Computed values

Q: What does PBEsol on HSE06 geometries give for a complex of a B-for-Si substitution and interstitial C in 4H-SiC (P63mc, no. 186) (4H polytype, charge 0, spin 1/2, on the hexagonal site of Si, about Cs symmetry, nucleus: C with 4 Si at 1.87 to 1.89 Å, 4.29 Å from the atom with the most spin, mean of 2 alike)?
A: The carbon-13 contact hyperfine coupling is 12.5 MHz, the dipolar ¹³C hyperfine coupling constant T (A∥ = a_iso + 2T) is 1.27 MHz and the ∫(ρ↑ − ρ↓) dV over the atom's Voronoi cell is 0.013 electrons.

Q: What does r²SCAN on HSE06 geometries give for interstitial C in diamond (C) (charge +1, spin 1/2, about D2 symmetry, nucleus: C with 4 C at 1.52 to 1.55 Å, 2.45 Å from the atom with the most spin, mean of 4 alike) (remark: in a test radical the isotropic part was over 25% off the all-electron value)?
A: The carbon-13 contact hyperfine coupling is 5.07 MHz and the dipolar ¹³C hyperfine coupling constant T (A∥ = a_iso + 2T) is 0.88 MHz.